## atomic Cl adsorbed on α-cristobalite SiO2(101) with 4.9 Si-H per nm², coverage 0.61 per nm²
RPBE-D3//r²SCAN+rVV10 results
remark: not checked against measurements; at best metastable, as a reacted form is lower in r2SCAN+rVV10
adsorption energy (negative if bound): -0.61 eV
Ead referenced to 0.5 Cl2: 0.69 eV

## Mo(N(CH3)2)4 adsorbed on Mo(110) precovered with 11.4 Si per nm², 1.75 nm² cell
rev-vdW-DF2 results
remark: this method missed its lab check on clean surfaces; includes a transfer of charge that depends on the cell, and is probably overstated
adsorption energy E_ads (negative = bound): -1.50 eV

## PH3 on Si(100)-(2×1) bearing a NH2–H pair on every dimer in the same-side (non-alternating) arrangement along the row, molecular adsorbate, areal density 0.85 nm⁻²
r²SCAN+rVV10 results
remark: not checked against measurements
adsorption energy (negative if bound): -0.21 eV

## MeSH adsorbed on Ir(111), with a quarter layer of O in fcc hollows (2×2), coverage 0.98 per nm², intact
r²SCAN+rVV10 results
remark: not checked against measurements
adsorption energy (negative if bound): -1.81 eV

## Ni(EtCp)2 adsorbed on hydroxylated α-Al2O3(0001), with 15.3 bridging OH per nm², molecular adsorbate, areal density 0.73 nm⁻²
RPBE-D3//r²SCAN+rVV10 results
remark: not checked against measurements
adsorption energy (negative if bound): -1.05 eV

## GaMe3 adsorbed on hydroxylated monoclinic HfO2(-111), with 2.3 terminal OH and 2.3 bridging OH per nm², molecular adsorbate, areal density 0.76 nm⁻²
rev-vdW-DF2//r²SCAN+rVV10 results
remark: not checked against measurements
adsorption energy (negative if bound): -0.99 eV

## NH3 on θ = 0.25 ML O (hcp hollows, 2×2) on Ru(0001), molecular adsorbate, areal density 0.99 nm⁻²
r²SCAN+rVV10 results
remark: not checked against measurements
adsorption energy (negative if bound): -1.65 eV

## Al(CH2CHCH2)(CH3)2(ads) on CoAl(110) with Al/Co termination
r²SCAN+rVV10//rev-vdW-DF2 results
remark: the same calculation in rev-vdW-DF2 missed its lab check; a bond is so stretched that an adsorbate may be little more than its pieces; some starts fell apart, so it may be short-lived; the slab's lower magnetic state isn't used
adsorption energy E_ads (negative = bound): -2.95 eV
E_form (ref. Al(s), CH4(g), H2(g)): 2.09 eV

## SF6/β-Si3N4(0001) with 6.0 NH2 and 6.0 NH per nm², molecular adsorbate, areal density 0.67 nm⁻²
ωB97M-V//r²SCAN+rVV10 results
remark: not checked against measurements
adsorption energy (negative if bound): -0.25 eV

## MgCp2 adsorbed on bare Ge(100), with buckled dimers (p(2×2)), molecular adsorbate, areal density 0.78 nm⁻²
r²SCAN+rVV10 results
remark: this method missed its lab check; partly dissociated, with a bond stretched by over 18%
adsorption energy (negative if bound): -1.37 eV

## TiI4-adsorbed hydroxylated anatase TiO2 (001) surface, 4.7 terminal OH groups/nm², molecular adsorbate, areal density 0.78 nm⁻²
ωB97M-V//r²SCAN+rVV10 results
remark: not checked against measurements; the real surface's reconstruction is left out
adsorption energy (negative if bound): -1.02 eV

## HCl adsorbed on Si-terminated hexagonal MoSi2(10-11)
RPBE//rev-vdW-DF2 results
remark: the same calculation in rev-vdW-DF2 missed its lab check; some starts fell apart, so it may be short-lived
adsorption energy E_ads (negative = bound): 0.02 eV

## Co(EtCp)2 adsorbed on bare Cu(111), molecular adsorbate, areal density 0.67 nm⁻²
vdW-DF2 results
remark: the same calculation in r2SCAN+rVV10 missed its lab check
adsorption energy (negative if bound): -1.09 eV

## C2H4 adsorbed on (10-11)-oriented ε-TaN terminated by nitrogen atoms
rev-vdW-DF2 results
remark: this method missed its lab check
adsorption energy E_ads (negative = bound): -2.06 eV
energy of formation from CH4(g) and H2(g): 0.30 eV